First-principles data

Calculations on gaseous PdF2⁺ (quartet, cation of: palladium difluoride) with r2SCAN-D4//ωB97X-D3(BJ) (remark: a ground state's spin is unsure) yield a relative electronic energy of the doublet state (quartet = 0) of 0.18 eV.
With PBE0-D3(BJ)//ωB97X-D3(BJ), we obtain for the gas-phase reaction Si(CH3)3(OCH3) + cyclo[NHSiH2NHSiH2] → Si(CH3)3(NHSiH2NHSiH2OCH3) (second reactant: a molecular model of a silazane ring of two Si; surface modeled: silicon nitride) (remark: not checked against measurements; a structure keeps a stray imaginary mode) a Δ_rH(298 K) of -107.2 kJ mol⁻¹.
Calculations on the electron-induced ion-pair dissociation of gaseous HfCl₄(C₂H₄) into C₂H₄⁺ and HfCl₄⁻ with r2SCAN-D4//ωB97X-D3(BJ) (remark: not checked against measurements) yield a thermodynamic threshold energy at 0 K of 9.22 eV.
Calculations on an O atom (bonded to 3 In and 1 Zn; 3.80 Å from the defect) at interstitial H (charge +1; as a hydroxyl; nearest metals Zn at 2.2 Å, Ga at 2.4 Å, Zn at 2.4 Å, In at 2.6 Å and In at 2.8 Å) in a-InGaZnO (In:Ga:Zn = 2:1:1) with DFT (r2SCAN) (remark: such values missed their lab check; a learned potential made the glass) yield a ¹⁷O quadrupolar coupling constant C_Q of -4.07 MHz and an electric field gradient asymmetry parameter of 0.15.
With ωB97M-V/C-PCM//B3LYP-D4, we obtain for the aqueous YF₂(H₂O)-OY(OH)₂(H₂O) + HF + H₃O⁺ reaction (Y–O cleavage, Y₂O₃ cluster model) (3 extra explicit H2O, [preassociated etchant] = 1 M, via initial coordination of the entering group to the metal) (remark: this method missed its lab check; includes the metal's uptake of water; the metal may hold too few waters; forms with a further bridge, which can be much lower, were left out) a relative Gibbs energy of the pre-reactive complex (25 °C, separated reactants as zero) of -200.1 kJ mol⁻¹, a Gibbs free energy change at 25 °C from the separated reactants to transition state 1 (Y-F bond-forming step) of -190.3 kJ mol⁻¹, a free energy at 25 °C of the intermediate with the bond unbroken and a new non-aqua ligand on the metal centre, relative to the isolated reactants of -268.5 kJ mol⁻¹, a free energy of the second transition state (Y–O bond breaking) relative to the isolated reactants at 25 °C of -214.3 kJ mol⁻¹ and a ΔG_PC relative to isolated reactants (T = 25 °C) of -211.9 kJ mol⁻¹.
Calculations on the complex formed by hydrogen in an interstitial position and the zinc vacancy in B4 ZnO (charge 0, spin 1/2, about C1 symmetry, nucleus: Zn with 4 O at 1.93 to 2.01 Å, 2.01 Å from the atom with the most spin) with hybrid DFT (HSE06) (remark: the isotropic part lacks core polarization) yield an isotropic part of the zinc-67 hyperfine coupling of -18.5 MHz and an axial hyperfine parameter b(⁶⁷Zn) (where A∥ = a + 2b) of 2.32 MHz.
Calculations on the nitrogen vacancy in beta-Si₃N₄ (on N bonded to 3 Si at 1.73 Å on average, magnetization 0 μB per cell at charge +1 and 1 μB per cell at charge 0) with HSE06 + one-dimensional multiphonon theory (remark: the carrier changes its orbital on the way; depends on where the coupling is taken; such values missed their lab check badly, and real capture can be far faster) yield a direct non-radiative multiphonon capture cross-section for holes at 300 K, defect initially in charge state 0 of 3.9e-24 cm², a direct non-radiative multiphonon capture cross-section for holes at 150 K, defect initially in charge state 0 of 1.4e-24 cm², a direct non-radiative multiphonon capture cross-section for holes at 450 K, defect initially in charge state 0 of 1.5e-23 cm², a nonradiative hole capture coefficient at 300 K, direct multiphonon emission, for a centre initially in charge state 0 of 4.5e-17 cm³/s and an E_a of the hole-capture cross-section σ_p(T) around 300 K (initial charge state q = 0) of 0.07 eV.
Calculations on the gas-phase ion-pair formation e⁻ + EtPO3H2 → CH2P(O)(OH)2⁻ + CH3⁺ + e⁻ (parent molecule: ethylphosphonic acid) with CCSD(T)//ωB97X-D3(BJ) (remark: not checked against measurements) yield a thermodynamic threshold energy at 0 K of 11.77 eV.
Calculations on the aqueous cleavage of the Hf-N bond of Hf(NH2)3-NHHf(NH2)3 (a cluster model of a nitrogen-rich nitride of Hf) by F⁻ (3 extra explicit H2O, [etchant] = 1 M, incoming ligand coordinates to the metal first) with r2SCAN-D4/SMD//B3LYP-D4 (remark: this method missed its lab check; the metal has fewer neighbors than in many solids, so may react far more easily than its film; the metal may hold too few waters; ωB97M-V's barriers on metals are below measured ones; forms with a further bridge, which can be much lower, were left out) yield a Gibbs free energy of activation ΔG‡ at 25 °C for the greatest climb from the reactants or any previously reached minimum of 33.7 kJ mol⁻¹ and a log10 of the reaction rate per bond in 1/s from the Eyring equation at 25 °C with 1 M etchant of 6.9.
Calculations on an O atom (bonded to 1 In, 2 Ga and 1 Zn; 3.48 Å from the defect) at an O vacancy holding two H (charge 0; as two H on metals; the missing O was bonded to 2 In, 1 Ga and 1 Zn; nearest metals In at 1.8 Å, Ga at 2.1 Å, Zn at 2.4 Å, In at 2.4 Å and In at 3.4 Å) in a-InGaZnO (In:Ga:Zn = 2:3:1) with DFT (r2SCAN) (remark: not checked against measurements; a learned potential made the glass; with the core hole its sign may differ) yield an initial-state O 1s core-level binding energy shift relative to the O average in the defect-free film of 0.00 eV and an initial-state O 1s core-level shift (CLS) from the same atom's binding energy in the pristine structure of -0.06 eV.
With DFT (r2SCAN), we obtain for the complex formed by hydrogen in an interstitial position and zirconium-site aluminum in ordered Hf₀.₅Zr₀.₅O₂ [#7] (polar orthorhombic phase, Hf and Zr in alternate (001) planes, charge 0, C1 symmetry, local vibrational mode: the 2nd highest of 2 found about its light atoms, a bend or wag of H across its bond to O) (remark: further local modes may be missing) a deuterium isotopic shift Δν in the harmonic approximation (D substituted for the defect H) of -291.7 cm-1, a harmonic frequency ratio r = ω(H)/ω(D) for deuterium substitution of the defect's hydrogen of 1.359 and a Δω_harm (¹⁶O → ¹⁸O at an O site 0.98 Å from the defect H) of -2.2 cm-1.
With PBEsol on r2SCAN geometries, we obtain for one impact of a neutral 25 eV Ar atom on chlorinated monoclinic HfO2(-111), with 2.3 terminal Cl and 6.9 bridging Cl per nm² (incident along the normal, aimed at a point 0.1 Å from the highest atom, which is Cl, on a line that passes 0.07 Å from Cl 2.1 Å above the top and 0.70 Å from Hf 0.2 Å below the top, slab at 0 K, at the moment of the greatest force on the projectile) (remark: not checked against measurements; one trajectory, not a mean) a potential energy with respect to the substrate at rest and the projectile at infinite separation of 11.99 eV.
Calculations on a Zn atom (bonded to 4 O; 3.11 Å from the defect) at an O vacancy holding one H (charge +1; as H on metal; the missing O was bonded to 1 In and 2 Ga; nearest metals Ga at 1.9 Å, Ga at 2.1 Å, In at 2.3 Å, Zn at 2.8 Å and Zn at 3.1 Å) in amorphous InGaZnO4 with DFT (r2SCAN) (remark: not checked against measurements; a learned potential made the glass; includes a lasting rearrangement of the glass; without the cell's charged background, about 0.2 eV higher per unit of positive charge; with the core hole its sign may differ) yield an initial-state Zn 1s core-level binding energy shift relative to the Zn average in the defect-free film of 0.16 eV and an initial-state Zn 1s core-level shift (CLS) from the same atom's binding energy in the pristine structure of 0.10 eV.
Calculations on the reaction C2H4(g) → C2H4* (addition to dangling bonds; one C atom bonds to each site) at neighbouring atoms of two dimers in one row (bare Si and bare Si) on clean Si(001)-2×1 (2.36 nm² cell) with transition-state theory on HSE06-D3(BJ)//r2SCAN+rVV10 (remark: r2SCAN+rVV10 missed its lab check on barriers; a state with two lone dangling bonds may have a lower, spin-polarized form) yield a log rate (base 10, s⁻¹ per free site) with the gas at 1 Torr as the initial state, at 800 °C of 4.4, a log rate (base 10, s⁻¹ per free site) with the gas at 1 Torr as the initial state, at 1000 °C of 4.1, a lg(k/s⁻¹), adsorbed state → TS, at 400 °C of 10.8, a lg(k/s⁻¹), adsorbed state → TS, at 600 °C of 11.3, a lg(k/s⁻¹), adsorbed state → TS, at 800 °C of 11.5 and a lg(k/s⁻¹), adsorbed state → TS, at 1000 °C of 11.7.
With rev-vdW-DF2//r2SCAN+rVV10, we obtain for the removal of one surface atom as AgBr(g) on Ag(100) surface carrying 9.0 adsorbed bromine atoms per nm², with no termination before adsorption (in-plane supercell area: 1.33 nm2) (remark: not checked against measurements; a rebuilt layer, which a real surface needn't reach; an upper bound) a minimum removal energy over the sites sampled, any ligands coming from the surface of 2.04 eV.
With scalar-relativistic CCSD(T), we obtain for a free pair of neutral nitrogen and yttrium atoms (lowest state found, referenced to the free atoms) (remark: not checked against measurements) a two-body interaction energy at 1 Å separation of 38.41 eV, a two-body interaction energy at 1.1 Å separation of 20.85 eV, a two-body interaction energy at 1.2 Å separation of 10.46 eV, a two-body interaction energy at 1.3 Å separation of 4.222 eV, a two-body interaction energy at 1.4 Å separation of 0.444 eV and a two-body interaction energy at 1.5 Å separation of -1.802 eV.